First-principles data

[DFT-PBEsol] Mo3Nb2N5 (P-6m2), C_N defect (site 3 of 3), on 1 of 20 sublattice sites: density of states N(E) averaged over approximately EF ± 0.4 eV = 0.416 states/eV per atom
[HSEsol] Ba3SiCl2 (100) surface (Immm), 9.4 Å thick: calculated band gap = 0.31 eV